{"compound": "vitreous Al2O3", "system": "reaction Al-O + HF → Al-F + H-O of one molecule with one Al-O bond, at one 1.74 Å bond picked as typical, with the attacked Al bonded to 4 O, and the leaving O to 3 Al at angles of 114° and 116° to the bond, in the product", "method": "r2SCAN+rVV10", "remark": "a learned potential made the glass; other bonds change too; the molecule splits at another bond first; the attacked bond doesn't fully break", "d(Al–O) between the attacked and leaving atoms [Å]": 1.85, "separation between the Al under attack and the incoming molecule's F [Å]": 1.73, "distance of the transferred hydrogen atom from the molecule's fluorine atom [Å]": 3.35, "interatomic distance between the departing O and the migrating H [Å]": 0.98}